Computed values

Ni8Sb [I4/mmm], (101) surface, 12.9 Å film / r2SCAN / DOS within ~0.2 eV of E_F: 1.115 states/eV per atom / spin polarisation in the vicinity of the Fermi level: -60.35 % / max. atomic spin moment m_s: 0.636 μB